[PBE0+SOC] ZnSiO₃ [Amm2]: bulk modulus = 111 GPa [experiment: ZnSiO3 (ilmenite): bulk modulus 216 GPa (K' assumed 4, static compression XRD)]